{"compound": "H2S on the bare silver (111) surface", "system": "0.87 intact molecules per nm²", "method": "r2SCAN+rVV10", "net Bader charge on the adsorbate [e]": 0.09, "work function change on adsorption [eV]": -0.40}
{"compound": "Sc(CH3NC(CH3)NCH2)(Me-amd)2 adsorbed on Al/Sc-terminated Al3Sc(111)", "system": "Me-amd: N,N'-dimethylacetamidinate", "method": "rev-vdW-DF2", "net Bader charge on the adsorbate [e]": -1.18, "work function change on adsorption (one adsorbate per 2.03 nm²) [eV]": -1.34, "highest harmonic wavenumber of the adsorbate [cm-1]": 3061}
{"compound": "Ta(NtBu)(NEtMe)3 adsorbed on bare Cu(111)", "system": "0.67 intact molecules per nm²", "method": "r2SCAN+rVV10", "net Bader charge on the adsorbate [e]": 0.03, "work function change on adsorption [eV]": -1.30}
{"compound": "aniline adsorbed on amorphous Al2O3 with 7.2 F per nm²", "system": "0.90 intact molecules per nm²", "method": "r2SCAN+rVV10", "remark": "one small patch, and a learned potential made the glass; the surface is metastable, as it has a lower form; a bond of the surface opens", "net Bader charge on the adsorbate [e]": 0.07, "vacuum level shift on adsorption [eV]": -0.74}
{"compound": "cyclo[CCCCHCH(O)CH] adsorbed on Mo(110)", "method": "rev-vdW-DF2", "remark": "some starts fell apart, so it may be short-lived", "net Bader charge on the adsorbate [e]": -2.54, "work function change on adsorption (one adsorbate per 1.12 nm²) [eV]": -0.36, "highest harmonic wavenumber of the adsorbate [cm-1]": 2974}
{"compound": "CHC(C)C on the (10-15) surface of ruthenium", "method": "rev-vdW-DF2", "net Bader charge on the adsorbate [e]": -1.34, "work function change on adsorption (one adsorbate per 1.35 nm²) [eV]": -0.01, "highest harmonic wavenumber of the adsorbate [cm-1]": 2992}
{"compound": "atomic P adsorbate/Rh(111) system", "method": "rev-vdW-DF2", "net Bader charge on the adsorbate [e]": 0.16, "work function change on adsorption (one adsorbate per 1.01 nm²) [eV]": -0.02, "highest harmonic wavenumber of the adsorbate [cm-1]": 354}
{"compound": "Ru(tmm)(CO)3 adsorbed on Ru/Si-terminated CsCl-type RuSi(110) precovered with 2.4 tmm per nm²", "system": "1.7 nm² cell, tmm: trimethylenemethane", "method": "rev-vdW-DF2", "net Bader charge on the adsorbate [e]": -0.03, "work function change on adsorption [eV]": 0.15, "highest harmonic wavenumber of the adsorbate [cm-1]": 3137}
{"compound": "CHCHCH on Si-terminated MnP-type RhSi(011), axes b < a < c", "method": "rev-vdW-DF2", "net Bader charge on the adsorbate [e]": -1.44, "work function change on adsorption (one adsorbate per 1.58 nm²) [eV]": -0.12, "highest harmonic wavenumber of the adsorbate [cm-1]": 3067}
{"compound": "ZrCl4 on the bare nickel (111) surface", "system": "1.20 intact molecules per nm²", "method": "r2SCAN+rVV10", "net Bader charge on the adsorbate [e]": -0.51, "work function change on adsorption [eV]": -0.30, "magnitude of the adsorbate's Hirshfeld spin moment [μB]": 0.04}
{"compound": "Mo2N(001) slab (β phase, Mo/N termination) with Mo(C6H6)(NH3) adsorbed", "method": "rev-vdW-DF2", "remark": "close to its periodic image, so may depend on the cell's size; some starts fell apart, so it may be short-lived", "net Bader charge on the adsorbate [e]": -0.64, "work function change on adsorption (one adsorbate per 1.08 nm²) [eV]": -1.14, "highest harmonic wavenumber of the adsorbate [cm-1]": 3426}
{"compound": "SiMe3Cl adsorbed on 4H-SiC(0001), with one OH on each top Si atom", "system": "coverage 1.02 per nm², intact", "method": "r2SCAN+rVV10", "remark": "an idealized termination", "net Bader charge on the adsorbate [e]": 0.01, "vacuum level shift on adsorption [eV]": -0.31}
{"compound": "MeSH adsorbed on bare anatase TiO2(101)", "system": "0.86 intact molecules per nm²", "method": "r2SCAN+rVV10", "net Bader charge on the adsorbate [e]": 0.11, "vacuum level shift on adsorption [eV]": -0.55}
{"compound": "Cu(cyclo[CCH2CH2CHCHCH2CH2CH]) adsorbed on Al-terminated θ-CuAl2(001)", "method": "rev-vdW-DF2", "remark": "the surface itself rearranges", "net Bader charge on the adsorbate [e]": -2.41, "work function change on adsorption (one adsorbate per 1.46 nm²) [eV]": -0.36, "highest harmonic wavenumber of the adsorbate [cm-1]": 3022}
{"compound": "CH3N(CH2)CH2CN(CH)CH3 adsorbed on the Al/Co-terminated CoAl(110) surface", "method": "rev-vdW-DF2", "net Bader charge on the adsorbate [e]": -0.98, "work function change on adsorption (one adsorbate per 0.91 nm²) [eV]": -1.80, "highest harmonic wavenumber of the adsorbate [cm-1]": 3053}
{"compound": "TaCl5 adsorbed on TiN(111) whose next N layer is made up entirely of O, with one H per three O, attached to O", "system": "1.08 intact molecules per nm²", "method": "r2SCAN+rVV10", "remark": "an idealized termination; a bond of the surface opens", "net Bader charge on the adsorbate [e]": -0.23, "work function change on adsorption [eV]": 1.08}